Simulation summary

[Boltzmann equation in PET-MAD, on a structure that the potential relaxed and DFT didn't] ZnGaON in P3m1, trigonal, temperature: 300, grain: 20: average lattice thermal conductivity at 300 K for a grain size of 20 nm (BTE, machine-learning potential) = 11.06 W/(m K)
[Boltzmann equation in PET-MAD, on a structure that the potential relaxed and DFT didn't] Mg2SeS in R3m, rhombohedral, temperature: 300, grain: 20: average lattice thermal conductivity at 300 K for a grain size of 20 nm (BTE, machine-learning potential) = 5.39 W/(m K)
[Boltzmann equation in PET-MAD, on a structure that the potential relaxed and DFT didn't] NaScS2 in R-3m, temperature: 300, grain: 20: average lattice thermal conductivity at 300 K for a grain size of 20 nm (BTE, machine-learning potential) = 3.95 W/(m K)
[Boltzmann equation in PET-MAD, on a structure that the potential relaxed and DFT didn't] ZnBe4Se5 in I-4m2, tetragonal, temperature: 300, grain: 20: average lattice thermal conductivity at 300 K for a grain size of 20 nm (BTE, machine-learning potential) = 6.09 W/(m K)
[Boltzmann equation in PET-OMat, on a structure that the potential relaxed and DFT didn't] AlMoO3 in R3m, rhombohedral, temperature: 300, grain: 20: average lattice thermal conductivity at 300 K for a grain size of 20 nm (BTE, machine-learning potential) = 13.13 W/(m K)
[Boltzmann equation in PET-MAD, on a structure that the potential relaxed and DFT didn't] silicon carbide in F-43m, cubic, temperature: 300, grain: 20: average lattice thermal conductivity at 300 K for a grain size of 20 nm (BTE, machine-learning potential) = 36.19 W/(m K)
[Boltzmann equation in PET-MAD, on a structure that the potential relaxed and DFT didn't] LiMg4BN4 in P4/mmm, temperature: 300, grain: 20: average lattice thermal conductivity at 300 K for a grain size of 20 nm (BTE, machine-learning potential) = 7.72 W/(m K)
[Boltzmann equation in PET-MAD, on a structure that the potential relaxed and DFT didn't] beryllium sulfide in F-43m, cubic, temperature: 300, grain: 20: average lattice thermal conductivity at 300 K for a grain size of 20 nm (BTE, machine-learning potential) = 21.82 W/(m K)
[Boltzmann equation in PET-MAD, on a structure that the potential relaxed and DFT didn't] beryllium silicon nitride in P-4m2, tetragonal, temperature: 300, grain: 20: average lattice thermal conductivity at 300 K for a grain size of 20 nm (BTE, machine-learning potential) = 38.06 W/(m K)
[Boltzmann equation in PET-MAD, on a structure that the potential relaxed and DFT didn't] Y2O3 in P-3m1, temperature: 300, grain: 20: average lattice thermal conductivity at 300 K for a grain size of 20 nm (BTE, machine-learning potential) = 3.36 W/(m K)
[Boltzmann equation in PET-MAD, on a structure that the potential relaxed and DFT didn't] calcium magnesium oxide in R-3m, rhombohedral, temperature: 300, grain: 20: average lattice thermal conductivity at 300 K for a grain size of 20 nm (BTE, machine-learning potential) = 7.55 W/(m K)
[Boltzmann equation in PET-MAD, on a structure that the potential relaxed and DFT didn't] Be2TiO4 in Cmmm, orthorhombic, temperature: 300, grain: 20: average lattice thermal conductivity at 300 K for a grain size of 20 nm (BTE, machine-learning potential) = 8.90 W/(m K)
[Boltzmann equation in PET-MAD, on a structure that the potential relaxed and DFT didn't] ZnGa3ON3 in P3m1, trigonal, temperature: 300, grain: 20: average lattice thermal conductivity at 300 K for a grain size of 20 nm (BTE, machine-learning potential) = 11.54 W/(m K)
[Boltzmann equation in PET-MAD, on a structure that the potential relaxed and DFT didn't] quicklime in Fm-3m, cubic, temperature: 300, grain: 20: average lattice thermal conductivity at 300 K for a grain size of 20 nm (BTE, machine-learning potential) = 9.97 W/(m K)
[Boltzmann equation in PET-MAD, on a structure that the potential relaxed and DFT didn't] ZrSnO4 in Pmn21, orthorhombic, temperature: 300, grain: 20: average lattice thermal conductivity at 300 K for a grain size of 20 nm (BTE, machine-learning potential) = 7.48 W/(m K)
[Boltzmann equation in PET-MAD, on a structure that the potential relaxed and DFT didn't] CaZrP2O8 in I-4m2, tetragonal, temperature: 300, grain: 20: average lattice thermal conductivity at 300 K for a grain size of 20 nm (BTE, machine-learning potential) = 4.87 W/(m K)
[Boltzmann equation in PET-MAD, on a structure that the potential relaxed and DFT didn't] LiBSe2 in P-4m2, temperature: 300, grain: 20: average lattice thermal conductivity at 300 K for a grain size of 20 nm (BTE, machine-learning potential) = 8.38 W/(m K)
[Boltzmann equation in PET-MAD, on a structure that the potential relaxed and DFT didn't] Hf2TaO2N3 in Cmcm, orthorhombic, temperature: 300, grain: 20: average lattice thermal conductivity at 300 K for a grain size of 20 nm (BTE, machine-learning potential) = 4.39 W/(m K)
[Boltzmann equation in PET-MAD, on a structure that the potential relaxed and DFT didn't] BeGeN2 in Pmc21, orthorhombic, temperature: 300, grain: 20: average lattice thermal conductivity at 300 K for a grain size of 20 nm (BTE, machine-learning potential) = 14.78 W/(m K)
[Boltzmann equation in PET-MAD, on a structure that the potential relaxed and DFT didn't] YAl3O6 in C2/m, monoclinic, temperature: 300, grain: 20: average lattice thermal conductivity at 300 K for a grain size of 20 nm (BTE, machine-learning potential) = 6.45 W/(m K)
[Boltzmann equation in PET-MAD, on a structure that the potential relaxed and DFT didn't] HfO2 in I41/amd, temperature: 300, grain: 20: average lattice thermal conductivity at 300 K for a grain size of 20 nm (BTE, machine-learning potential) = 6.15 W/(m K)
[Boltzmann equation in PET-MAD, on a structure that the potential relaxed and DFT didn't] gallium nitride in F-43m, cubic, temperature: 300, grain: 20: average lattice thermal conductivity at 300 K for a grain size of 20 nm (BTE, machine-learning potential) = 22.72 W/(m K)
[Boltzmann equation in PET-MAD, on a structure that the potential relaxed and DFT didn't] NaScSe2 in R-3m, rhombohedral, temperature: 300, grain: 20: average lattice thermal conductivity at 300 K for a grain size of 20 nm (BTE, machine-learning potential) = 3.01 W/(m K)
[Boltzmann equation in PET-OMat, on a structure that the potential relaxed and DFT didn't] Mg3FeO4 in Pm-3m, cubic, temperature: 300, grain: 20: average lattice thermal conductivity at 300 K for a grain size of 20 nm (BTE, machine-learning potential) = 7.26 W/(m K)
[Boltzmann equation in PET-MAD, on a structure that the potential relaxed and DFT didn't] germania in Pbcn, orthorhombic, temperature: 300, grain: 20: average lattice thermal conductivity at 300 K for a grain size of 20 nm (BTE, machine-learning potential) = 9.37 W/(m K)